Simulation summary

zinc-blende InP (space group F-43m), In on P's site, charge 0, spin 1, about C3v symmetry, nucleus: In with 4 P at 2.55 to 2.56 Å, 6.48 Å from the atom with the most spin, mean of 6 alike | HSE06 (remark: the isotropic part lacks core polarization) | isotropic ¹¹⁵In hyperfine coupling a 26.5 MHz | axial ¹¹⁵In hyperfine coupling b (A∥ = a + 2b) 3.72 MHz
clean Si(111)-2×2 adatom surface, reaction InCH3(g) → InCH3* (adsorption of a growth species), 1.54 nm² cell | RPBE//r²SCAN+rVV10 (remark: not checked against measurements; includes a rearrangement of the surface) | adsorption energy (negative if bound) -1.21 eV